Simulation summary

| formula | space group | system | theory | result |
|---|---|---|---|---|
| Ca4PdCuZn2 | P-6m2 | - | rVV10 | electronic DOS in a window of about ±0.2 eV centered on the Fermi energy 0.696 states/eV per atom; Voigt–Reuss–Hill shear modulus 11.70 GPa; E_VRH 31.05 GPa; elastic stiffness coefficient c11 58.76 GPa; elastic stiffness coefficient c12 37.05 GPa; elastic stiffness coefficient c13 17.92 GPa |
| V5S4 | I4/m | biaxially strained by +2.4% in the (100) plane | r2SCAN meta-GGA | electronic DOS in a window of about ±0.2 eV centered on the Fermi energy 0.631 states/eV per atom; half-trace of the in-plane stress tensor (compression negative) 4.957 GPa |
| Pt7Cu | Fm-3m | under 5 GPa | WC | electronic DOS in a window of about ±0.2 eV centered on the Fermi energy 1.176 states/eV per atom |
| Pd3In | Pm-3m | biaxially strained by +3.6% in the (110) plane | DFT (PBEsol) | electronic DOS in a window of about ±0.2 eV centered on the Fermi energy 0.813 states/eV per atom; mean Fermi speed 3.527 10⁵ m/s; strain energy 28.65 meV atom⁻¹; half-trace of the in-plane stress tensor (compression negative) 8.160 GPa |